DFT results

[GGA-PBEsol] In3GaAs3Sb [P1], neutral As interstitial, 32-atom cell, from the pure elements: formation energy = 1.74 eV
[r²SCAN] Mg2Ga5 [I4/mmm], neutral Ga vacancy (8-fold site), 28-atom cell, Mg-rich: formation energy = 1.06 eV
[HSE06] SnCuAg₂S₄ [I4̄], neutral Sn_Ag (site 1 of 2), 32-atom simulation cell, with respect to the elemental phases (remark: doubtful: it includes the strain energy of another functional's geometry): formation energy = -2.01 eV
[r²SCAN] In5GaP6 [C222], neutral P vacancy (next to 1 Ga and 3 In), 24-atom cell, from the pure elements: formation energy = 2.82 eV
[HSE06] ZnV₈ [I4/mmm], neutral Bᵢ, Zn-rich case, periodic cell with 27 atoms (remark: doubtful: it includes the strain energy of another functional's geometry): formation energy = 0.61 eV
[GGA-PBEsol] In₃PtBa [P4/nmm], neutral V_Pt, 30-atom simulation cell, with respect to the elemental phases: formation energy = 1.62 eV
[r2SCAN+D3(BJ)-ATM] TaYO₄ [Pmn2₁], neutral Y_Ta, 24-atom simulation cell, with respect to the elemental phases: formation energy = 1.85 eV
[LDA] ordered In₀.₇₅Ga₀.₂₅As [P4̄m2], neutral Asᵢ, 32-atom simulation cell, with respect to the elemental phases (remark: doubtful: it includes the strain energy of another functional's geometry): formation energy = 2.31 eV
[GGA-PBEsol] Rh₂BaP₂ [I4/mmm], neutral V_Ba, 25-atom simulation cell, with respect to the elemental phases: formation energy = 2.59 eV
[LDA] La₂SbTe₃ [P4/nmm], neutral V_Te (site 3 of 3), 24-atom simulation cell, with respect to the elemental phases (remark: doubtful: it includes the strain energy of another functional's geometry): formation energy = 3.14 eV
[TM] HfPbTl₂Se₄ [C2/c], neutral Tl_Pb, 32-atom simulation cell, with respect to the elemental phases (remark: doubtful: it includes the strain energy of another functional's geometry): formation energy = 0.92 eV
[HSE06] SnAuSb [P3m1], neutral V_Sb, 27-atom simulation cell, with respect to the elemental phases (remark: doubtful: it includes the strain energy of another functional's geometry): formation energy = 0.73 eV
[MS-B86bl] HfYSb [P4/nmm], neutral Y_Hf, 24-atom simulation cell, with respect to the elemental phases (remark: doubtful: it includes the strain energy of another functional's geometry): formation energy = 0.10 eV
[HSE06] GaZn₃Ag₄Ba₂ [P4̄m2], neutral V_Ag (site 1 of 3), 30-atom simulation cell, with respect to the elemental phases (remark: doubtful: it includes the strain energy of another functional's geometry): formation energy = 0.49 eV
[r2SCAN+SOC] PdPtMg₂ [Cmmm], neutral Pd_Pt, 32-atom simulation cell, with respect to the elemental phases (remark: doubtful: it includes the strain energy of another functional's geometry): formation energy = 0.32 eV
[LDA] CuCd2GaS4 [Cm], neutral Cu vacancy, 32-atom cell, from the pure elements (remark: doubtful: it includes the strain energy of another functional's geometry): formation energy = 1.17 eV
[HSE06] ordered InP₀.₅Sb₀.₅ [Ima2], neutral V_In (next to 2 P and 2 Sb), 32-atom simulation cell, with respect to the elemental phases (remark: doubtful: it includes the strain energy of another functional's geometry): formation energy = 3.14 eV
[r2SCAN+D4] Ga₄InNAs₄ [R3m], neutral V_As (site 4 of 4), 40-atom simulation cell, with respect to the elemental phases (remark: doubtful: it includes the strain energy of another functional's geometry): formation energy = 3.38 eV
[GGA-PBEsol] ordered W₀.₇₅Mo₀.₂₅Ru₃ [Pmm2], neutral V_Ru (site 2 of 8), 32-atom simulation cell, with respect to the elemental phases: formation energy = 2.96 eV
[r²SCAN] SnMoSe4 [Cm], neutral Se vacancy (next to 2 Mo and 1 Sn), 36-atom cell, from the pure elements (remark: doubtful: it includes the strain energy of another functional's geometry): formation energy = 1.26 eV
[MACE-MPA-0 (machine-learned potential)] Al₇PSb₆ [I4̄m2], neutral P_Al (site 1 of 4), 28-atom simulation cell, with respect to the elemental phases: formation energy = 1.50 eV
[PET-OMat-S (machine-learned potential)] Ni₂VSi₃ [P4̄m2], neutral Si_V, 24-atom simulation cell, with respect to the elemental phases: formation energy = 0.25 eV
[r²SCAN] Sn₂CdBeAs₄ [I4̄2m], neutral V_Be, 32-atom simulation cell, with respect to the elemental phases: formation energy = 2.25 eV
[LDA] Zn₃S₂Se [I4̄m2], neutral Oᵢ, 30-atom simulation cell, with respect to the elemental phases (remark: doubtful: it includes the strain energy of another functional's geometry): formation energy = -0.43 eV